Simulation summary

S/Ni(111) with 1.6 S atoms nm⁻² adsorbed on the originally clean surface, A = 0.62 nm² per surface cell by r²SCAN+rVV10 (remark: from a provisional projection; its electronic state is in doubt) -> mean S-Ni ICOHP (added S bonded to 3 Ni, in an fcc hollow) -2.81 eV, mean S-Ni bond order ICOBI (added S bonded to 3 Ni, in an fcc hollow) 0.45